DFT results

Q: What does r2SCAN+rVV10 give for a free-standing (101) slab of polar orthorhombic (Pca21) HfO$_{2}$ with 8 cation layers (c as polar axis, positive polar surface functionalized with NH$_{2}$⁻ and negative one with H⁺, areal density 1 per 36 Å² each) (remark: not checked against measurements)?
A: The effective CN in cation plane 1, counted from the surface toward which the polarization points is 5.3, the effective CN in cation plane 2, counted from the surface toward which the polarization points is 6.5, the effective CN in cation plane 3, counted from the surface toward which the polarization points is 6.8, the effective CN in cation plane 4, counted from the surface toward which the polarization points is 6.7, the effective CN in cation plane 5, counted from the surface toward which the polarization points is 6.8 and the effective CN in cation plane 6, counted from the surface toward which the polarization points is 6.8.

Task: estimate the r2SCAN+rVV10 result for a vacuum-separated ZrO$_{2}$ ($\bar{1}$01) slab containing 8 cation layers and constructed from the monoclinic structure (space group P21/c) (Cl substituted for O at 2 Cl per O, 1 O replaced per 35 Å² on each face) (remark: not checked against measurements).
Answer: ECN of cation layer 1 from each surface, averaged over the two sides 5.8, ECN of cation layer 2 from each surface, averaged over the two sides 6.7, ECN of cation layer 3 from each surface, averaged over the two sides 6.7 and ECN of cation layer 4 from each surface, averaged over the two sides 6.7